DFT results

B3LYP-D4/C-PCM with 12 explicit outer waters run on [ReO4]⁻ in aqueous solution, tetrahedral, spin multiplicity 1 finished: average rhenium–oxo bond length = 1.738 Å, avg. no. of H-bonds donated to outer H₂O = 0.0, avg. no. of H-bonds accepted from outer H₂O = 4.7